Task: estimate the rev-vdW-DF2 result for Ir(C2H4) adsorbed on the Ir(100) surface.
Answer: minimum Ir-Ir bond length between adsorbate and surface 2.52 Å, longest iridium-carbon bond length in the adsorbate 2.16 Å, internal C-H bond length of the adsorbate 1.09 Å and C–C bond length in the adsorbate 1.43 Å